formula & space group & system & theory & E$_{strain}$ [meV/atom] & direction-averaged in-plane stress σ$_{ip}$ (positive for tension) [GPa] \\
\hline
rutile TiO2 & P42/mnm & +0.5% biaxial strain in the (001) plane & DFT-LDA & 0.628 & 1.986 \\
wurtzite beryllia & - & ε$_{biax}$ = +1.2% in the (0001) plane & SevenNet-l3i5+D3(BJ) (machine-learned potential) & 3.053 & 5.832 \\